Calculated properties

Within DFT-PBEsol, B2TiW (Amm2, No. 38) is found to have a resistivity ρ at 300 K of 11.6 μΩ·cm.
NbW4Mo (C2/m) (-1.5% uniaxial strain along [010]) was studied in TPSS, where its electronic DOS in a window of about ±0.2 eV centered on the Fermi energy equals 0.401 states/eV per atom.
AgPt2Zn (I-4m2, No. 119) was studied in TM, where its enthalpy of formation equals -0.16 eV atom⁻¹.
Within hybrid DFT (HSE06), Mg2La2Ag2Si3Ge (C2) is found to have an electronic DOS in a window of about ±0.2 eV centered on the Fermi energy of 0.352 states/eV per atom.
Within DFT (r2SCAN), Ag2CdTe4V (I-42m, No. 121) is found to have an enthalpy of formation of -0.26 eV atom⁻¹.
OsPdSb (F-43m) was studied in r2SCAN+SOC, where its calculated electronic band gap equals 0.00 eV.
Within SevenNet-0 (machine-learned potential), CoIr3Nb2 (R-3m, No. 166) is found to have a Hill-averaged shear modulus GH of 57.34 GPa, a VRH-averaged elastic modulus E of 160.3 GPa, a C11 of 336.7 GPa, a C12 of 220.5 GPa, a C13 of 214.3 GPa and a C33 of 399.1 GPa.
Within PET-OMat-S (machine-learned potential), ordered CsAcSe0.5S1.5 (Pm, No. 6) is found to have a Hill-averaged shear modulus GH of 17.74 GPa, a VRH-averaged elastic modulus E of 44.74 GPa, a frequency of the highest optical mode at Γ in the computed cell of 221.9 1/cm, an enthalpy of mixing ΔH_mix from the R-3m end members CsAcS2 and CsAcSe2 of 3.093 meV/atom, a Poisson's ratio (Voigt–Reuss–Hill average) of 0.261 and a longitudinal wave velocity of the polycrystalline aggregate of 3.281 km/s.
Within DFT-PBEsol, P2W (Immm, No. 71) is found to have an electronic DOS in a window of about ±0.2 eV centered on the Fermi energy of 0.437 states/eV per atom, an unscreened plasma energy averaged over polarisation directions of 3.889 eV and a product of resistivity and electron mean free path, averaged over directions of 15.90 10⁻¹⁶ Ω m².
ordered Ga0.5Al0.5P (R3m, No. 160) was studied in DFT-PBEsol (remark: without LO-TO splitting), where its ω_max(Γ) equals 437 1/cm.
BaC2Fe2 (I4/mmm, No. 139) ((001) biaxial strain, ε = +1.5%) was studied in DFT (r2SCAN), where its frequency of the lowest Γ-point optical mode (negative values denote imaginary frequencies) equals 87.69 1/cm.
Within HISS, Cd2Mg2S5SeZn2 (P1, No. 1) is found to have a hole conductivity effective mass (directional harmonic mean) of 0.485 m₀ and an enthalpy of mixing ΔH_mix from the Cm end members MgCdZnSe3 and MgCdZnS3 of -0.292 meV/atom.